{"formula": "Ru(0001) (clean) vs. a-HfO2 (6.7 OH nm⁻²)", "case": "initial uptake of tetrakis(tert-butoxo)hafnium after the inhibitor acetylacetone (enol) (100 Pa; a layer with a one-molecule gap in each cell wherever it stays), partial pressure of the precursor: 10 Pa", "xc": "transition-state theory on optB88-vdW//r2SCAN+rVV10 (no better than guessing on published processes)", "remark": "r2SCAN+rVV10 missed its lab check on sticking probabilities; first steps on ideal surfaces, not a film's selectivity; one patch of a glass that a learned potential made; this approach missed its lab check on selectivity; uptake on HfO2 is rough; uptake on Ru(0001) may be too high", "log10 of the relative uptake rate on Ru(0001) versus HfO2 at 150 °C": 18.6, "log10 of the relative uptake rate on Ru(0001) versus HfO2 at 250 °C": 15.8, "log10 of the relative uptake rate on Ru(0001) versus HfO2 at 350 °C": 13.8}